Computed values

formula, space group, case, theory, work of adhesion to Ag(001) by r2SCAN [J/m²], wetting ratio with Ag(001) by r2SCAN, energy of the interface with Ag(001) by r2SCAN [J/m²]
Sc2ZrN3, Immm, "partner: Ag(001), face: (0 1 0)", r2SCAN, 0.81, 0.40, 1.67